First-principles data

With r2SCAN, we obtain for B2CaPdPt6Sr2 (space group C2/m) a density of states N(E) averaged over approximately EF ± 0.4 eV of 0.225 states/eV per atom.
With LDA, we obtain for a (001) slab of TiV (space group P4/nmm) (film thickness 19.3 Å) (remark: doubtful: it includes the strain energy of another functional's geometry) a surface energy per unit area of 1.70 J/m².
Calculations on Al2NbRh (space group Cmmm) with PBEsol yield a density of states N(E) averaged over approximately EF ± 0.4 eV of 0.381 states/eV per atom, an arithmetic mean of the Voigt and Reuss shear moduli of 88.69 GPa, an E_Hill of 228.0 GPa, a VRH Poisson's ratio of 0.285, a longitudinal sound velocity vl (polycrystalline) of 6.478 km s⁻¹ and a transverse elastic wave velocity in the polycrystal of 3.550 km s⁻¹.
Calculations on C3OTi4 (space group Cmmm) with r2SCAN yield a lattice constant a of 6.121 Å, a lattice constant b of 8.618 Å and a unit-cell edge length c of 3.039 Å.
With r²SCAN+SOC, we obtain for F_C in rocksalt CHf (1 of 16 replaced) (remark: doubtful) an energy of substitution of -2.93 eV.
Calculations on Ti_Ge (site 1 of 2) in GeS2 (space group Fdd2) (1 of 12 replaced) with r2SCAN (remark: doubtful: the reference from which the result counts may be unsound) yield a change in average atomic volume of -5.204 %.
Calculations on an atomically thin sheet of Br2PtSe2 (space group C2/m) (3L) with GW (G0W0@r²SCAN) yield a theoretical direct gap Eg,dir of 1.921 eV.
With r2SCAN, we obtain for Fe_Al in AlC2Ti3 MAX phase (1 of 8 replaced) a lattice constant a of 3.065 Å, a unit-cell edge length c of 18.62 Å, a mean distance between the dopant and its 12 nearest neighbours of 2.972 Å and a change in average atomic volume of -0.346 %.